First-principles data

- SmPtP in P-6m2, (10-11) surface, slab: large: BEEF-vdW, on RPBE's structures C adsorption energy (BEEF-vdW) 2.41 eV, O adsorption energy (BEEF-vdW) -1.39 eV, BEEF-vdW adsorption energy difference (C minus O) 3.804 eV
- ZrTi2Co in Cmcm, orthorhombic, (021) surface, slab: large: BEEF-vdW, on RPBE's structures C adsorption energy (BEEF-vdW) -0.04 eV, O adsorption energy (BEEF-vdW) -3.18 eV, BEEF-vdW adsorption energy difference (C minus O) 3.145 eV
- BaPdGe2 in Pmmn, orthorhombic, (001) surface: BEEF-vdW, on RPBE's structures C adsorption energy (BEEF-vdW) 3.96 eV, ΔE_CH3* (BEEF-vdW) 0.77 eV, carbon adsorption energy minus CH3 adsorption energy calculated with the BEEF-vdW functional 3.19 eV
- ScPd6Cu in Fm-3m, cubic, (111) surface: BEEF-vdW, on RPBE's structures C adsorption energy (BEEF-vdW) 2.27 eV, ΔE_CH3* (BEEF-vdW) 0.76 eV, carbon adsorption energy minus CH3 adsorption energy calculated with the BEEF-vdW functional 1.51 eV